crystal, symmetry, case, method, remark, theoretical band-gap energy [eV], experiment
tetragonal MgS2SeZn2, I-4m2, -, PBE0, -, 3.77, -
orthorhombic O2PdRb2, Immm, -, DD-PBE0, -, 3.59, -
monoclinic Ca4F4STe, C2/m, constrained to the Ca4SeSF4 lattice, HSE, -, 3.21, -
trigonal Fe5Sn, P-3m1, -, HSE, -, 0.00, -
hexagonal Ag3Nb4, P6/mmm, -, r²SCAN, -, 0.00, -
orthorhombic F2S2SbSc, Pmn21, -, LDA, -, 2.23, -
InAl3P2Sb2, Cm, -, HSEsol+SOC, -, 1.42, -
rhombohedral ordered Cd0.5Hg0.5S, R3m, -, DD-r2SCANH, -, 1.14, -
monoclinic S3Se3SnW2, Cm, -0.8% (001) biaxial strain, TASK, -, 0.64, -
triclinic As2Co4P2S3Se, P1, -, evGW0@PBEsol, -, 1.42, -
trigonal Ag2BaIn2Mg, P-3m1, -, HISS, -, 0.00, -
tetragonal BrCdCl2Cs, P4/mmm, -, rev-vdW-DF2, -, 1.25, -
tetragonal AgMoNi2, I4/mmm, -, rev-vdW-DF2, -, 0.00, -
hexagonal CuNb, P63/mmc, -, HSE, -, 0.00, -
rhombohedral I6Na2Pt, R-3, "[11-20] axis strained by +3%, remaining dimensions unchanged", HSE06+D3(BJ), -, 1.62, -
tetragonal IrRuSc3Tl, I4/mmm, -, GGA-PBEsol, -, 0.00, -
tetragonal Cd4Se5Sn, I-4, -, r²SCAN, -, 1.54, -
monoclinic BaBrPtSr, P21/m, -, HSE, -, 0.00, -
tetragonal CuHgNaSe4Sn, I-4, -, GGA-PBEsol, -, 0.00, -
trigonal CsLiO2Zn, P3m1, -, GGA-PBEsol, -, 1.89, -
tetragonal SiY3Zn2, P4/mmm, constrained to the Y3Zn2Ga lattice, GGA-PBEsol, -, 0.00, -
orthorhombic Mg3O4V, Cmmm, -, HISS, not the ground state, 3.67, -
2H-silicon carbide, P63mc, shear strain of +3% between the [1-100] and [0001] directions, B3LYP, -, 3.92, "unstrained SiC (2H, P63mc): band gap = 3.3 eV"
monoclinic AuKS3, C2/c, -, LDA, -, 1.59, -